Calculated properties

| formula | space group | system | method | CBM effective mass [mₑ] |
|---|---|---|---|---|
| C2Sr | C2/m, #12 | - | MS2 | 0.53 |
| MgS3TeZn3 | P3m1, #156 | strained +6.75% in shear between [0001] and [1-100] | LDA | 0.15 |
| AgInSe2 | P4_2/m, #84 | uniaxially strained by +1% along [100], zero transverse strain | HSE06 | 0.43 |
| Pb3GeO5 | P-43m | - | PBEsol | 0.22 |